First-principles data

Ti3AlN [P4/mbm, #127] by TM (remark: doubtful: it includes the strain energy of another functional's geometry) => E_form -1.00 eV atom⁻¹
RhCu5 [R32, #155] by HSE06 (remark: doubtful: it includes the strain energy of another functional's geometry) => E_form 0.02 eV atom⁻¹